Within r2SCAN meta-GGA, Co<sub>3</sub>CdN(100) surface (Pm-3m) (terminated by Co<sub>2</sub>N over CoCd) is found to have a vacuum work function of 4.25 eV.